Simulation summary

LiBaSrBiSe (space group P63mc) | DFT-r2SCAN | magnetic moment: 0.00 Bohr magnetons per atom
cubic MgSc$_{2}$O$_{4}$ (space group Fd$\bar{3}$m) | DFT-HSE06 | calculated direct gap E$_{g}$^dir: 5.72 eV
triclinic CuMg(SO$_{4}$)F (space group P$\bar{1}$) | DFT-r2SCAN | E$_{ST}$ (hole): 1.25 eV | energy of the self-trapped hole level above the valence band maximum: 2.67 eV
tetragonal Nb$_{3}$Se$_{2}$S$_{4}$(100) surface (space group P4$_{2}$/n) | DFT-PBEsol | surface energy: 0.44 J m-2
Ti9Be4C9 (space group R-3m) | DFT-r2SCAN | D$_{calc}$: 4.65 g cm⁻³ | energy above the convex hull of competing phases: 26 meV/atom | cohesive energy of the solid: 6.51 eV atom⁻¹ | density of states at the Fermi energy: 0.24 per eV per atom
cubic zinc(II) sulfide (space group Pa$\bar{3}$) | DFT-r2SCAN | magnetic moment: 0.00 Bohr magnetons per atom
orthorhombic Cs$_{2}$RbAl$_{2}$AsSe$_{3}$ (space group Pnma) | r²SCAN+rVV10 | average volume per atom: 32.8 Å3/atom
orthorhombic Zr$_{3}$TiWMnGe$_{3}$ (space group Immm) | DFT-r2SCAN | E$_{form}$: -0.67 eV atom⁻¹